r2SCAN predicts that the (0001) face of Al₅Ag₁₂Sr₂ (R3̄m, #166) has a surface energy γ of 1.04 J/m^2.
r2SCAN gives the (12-2) surface of HfZrO (P21/c) a surface energy γ of 2.04 J/m^2.